DFT results

Ba4Tb8Rh12Ir11 (space group P2/m); r²SCAN (remark: 4f moments left out); net magnetic moment μ: 0.00 Bohr magnetons per atom
Lu3Ti2Pt3 (space group P63/mcm); r²SCAN; net magnetic moment μ: 0.33 Bohr magnetons per atom